With r²SCAN, we obtain for ZrHfSbAs (P-3m1, #164) a density of states within about 0.2 eV of the Fermi level of 0.257 states/eV per atom. Calculations on the intermetallic Hf₄Ru₃Ir(100) surface (I4/mmm, #139) (11.4 Å film) with HISS yield a density of states within about 0.2 eV of the Fermi level of 0.348 states/eV per atom.